Computed values

Ba$_8$HfTi$_7$O$_{24}$ (#107) / r2SCAN+U / net magnetic moment μ 0.00 μB/atom
LuNbC$_2$ (#166) / r2SCAN meta-GGA / net magnetic moment μ 0.00 μB/atom
Mn$_3$Fe$_5$ (#65) / r2SCAN meta-GGA / net magnetic moment μ 1.98 μB/atom
BiMgScSe4 (P2/m) / r2SCAN+rVV10 / net magnetic moment μ 0.00 μB/atom
CsTl$_3$Se$_2$ (#12) / r2SCAN meta-GGA / net magnetic moment μ 0.00 μB/atom
norsethite BaMg(CO$_3$)$_2$ (#167) / r2SCAN+rVV10 / net magnetic moment μ 0.00 μB/atom
Cu$_{16}$GaAl$_{15}$Se$_{16}$S$_{16}$ (#5) / r2SCANh / net magnetic moment μ 0.00 μB/atom
K$_2$AsP$_2$ (#70) / optB86b-vdW / net magnetic moment μ 0.00 μB/atom
Tm$_5$Pt$_3$ (#193) / r2SCAN meta-GGA (remark: 4f moments left out) / net magnetic moment μ 0.00 μB/atom
Ca$_2$CdP$_2$ (#36) / r2SCAN+rVV10 / net magnetic moment μ 0.00 μB/atom
Tb$_4$As$_3$S (#139) / r2SCAN meta-GGA (remark: 4f moments left out) / net magnetic moment μ 0.00 μB/atom
Sm$_2$GaTe (#63) / r2SCAN meta-GGA (remark: 4f moments left out; the magnetic order is undecided) / net magnetic moment μ 0.10 μB/atom
HfTi$_5$N$_6$ (#12) / r2SCAN+rVV10 / net magnetic moment μ 0.00 μB/atom
orthorhombic Cr$_2$B / r2SCAN meta-GGA / net magnetic moment μ 0.00 μB/atom
GdMo$_5$O$_8$ (#14) / r2SCAN+U / net magnetic moment μ 0.00 μB/atom
Ba8Pt5 (Amm2) / r2SCAN meta-GGA / net magnetic moment μ 0.00 μB/atom